When a free-standing 2.04 nm diameter [010] nanowire of NiSi (Pnma) (92 atoms per repeat, as Ni46Si46, 300 K, current along the wire) is calculated with r²SCAN (remark: not checked against measurements), the conductance in the ballistic limit is 18.1 G₀, the ballistic conductance per unit area is 0.428 ×10¹⁵ S/m², the area-normalized ballistic conductance relative to bulk is 0.755 and the σ/σ_bulk (same constant τ) is 0.334. When an O atom (bonded to 5 Zn; 2.00 Å from the defect) at an O vacancy (charge +2; the missing O was bonded to 4 Zn; nearest metals Zn at 1.9 Å, Zn at 2.0 Å, Zn at 2.3 Å, Zn at 2.4 Å and Ga at 2.9 Å) in amorphous Ga-Zn mixed oxide with a molar Ga-to-Zn ratio of 1:5 is calculated with HSE06 on r2SCAN geometries (remark: such values missed their lab check; a learned potential made the glass; the sign means little, as η is near 1), the ¹⁷O C_Q is 1.67 MHz. We ran HSE06-D3(BJ)//r2SCAN+rVV10 on the etch step SOCl2(g) → Cl (on 1 Ni) + SOCl (on 2 Ni and 1 O), with the surface's Ni-O parted (SOCl2 breaking its S-Cl bond) on bare NiO(100) (1.38 nm² cell) (remark: not checked against measurements; no Hubbard U; other bonds change too) and found that its overall reaction energy of the same dissociative step from non-interacting reactants to the most stable final state found (which may not be bonded as written) is -1.71 eV. When the transition state of the gas-phase reaction CoCp2 + SiCl(OSiH3)3 → CoCpCl + Si(OSiH3)3(cyclo[CHCHCHCHCH]) (quartet path; second reactant: a molecular model of a chloride; surface modeled: silica) is calculated with ωB97X-D3(BJ), the forming Si–C bond length is 2.36 Å and the MBO of the forming Si–C bond is 0.44. We ran HSE06 ΔSCF on r2SCAN+rVV10 geometries on a C atom (bonded to 2 H, C and S) of intact adsorbed EtSH on bare Si0.5Ge0.5(100), with buckled dimers (p(2×2)) (coverage 0.82 per nm²) (remark: its lab check passed, but had no case like this; one random arrangement of the alloy; less sure, as electrons probably drifted into a level that the hole pulls down) and found that its C 1s BE (vs. E_vac of the adsorbate-free surface, one-point calibration to experiment) is 290.72 eV. When F-terminated Si(111) (one F per top Si atom) with 5.2 F per nm² additionally adsorbed (1.15 nm² supercell) is calculated with RPBE//r2SCAN+rVV10 (remark: a rebuilt layer, which a real surface needn't reach; r2SCAN+rVV10 missed its lab check on level shifts), the vacuum level shift relative to the unmodified surface, referenced to the electrostatic potential deep in the slab is -0.23 eV. We ran RPBE//rev-vdW-DF2 on Rh(EtCp)(cod) adsorbed on Rh(211) precovered with 7.9 NH per nm² (1.78 nm² cell, cod: 1,5-cyclooctadiene) (remark: the same calculation in rev-vdW-DF2 missed its lab check on clean surfaces) and found that its adsorption energy, with more negative values meaning stronger binding is 0.60 eV. We ran B3LYP-D4/C-PCM on the second transition state in the aqueous cleavage of the Ga-N bond of Ga(NH2)2(NH3)-NHGa(NH2)2(NH3) (a cluster model of GaN) by H2O2 (keeping its O-O bond) (3 further explicit waters, etchant at 1 mol/L, a path on which the metal first binds the new group; at this point: Ga-N breaks) and found that its internuclear distance of the scissile Ga–N bond to the leaving group is 2.980 Å and its imaginary-mode frequency νi (magnitude) is 109 cm⁻¹.